Simulation summary

RuRhO$_{4}$ (P2$_{1}$/c) by SevenNet-l3i5 (machine-learned potential) => formation energy per atom -0.90 eV per atom
CdZn3Te4 (Pm) by DFT (LDA) => formation energy per atom -0.39 eV per atom
ordered W$_{0.5}$Mo$_{0.5}$AsI (Pm), 2D sheet, 1-layer by DFT (LDA) (remark: doubtful: it includes the strain energy of another functional's geometry) => formation energy per atom -0.03 eV per atom
brannerite-type thorium titanate by MACE-MPA-0 (machine-learned potential) => formation energy per atom -3.50 eV per atom; vs measured: formation enthalpy = -3095 kJ/mol, or -3.5642 eV/atom (brannerite, drop solution calorimetry)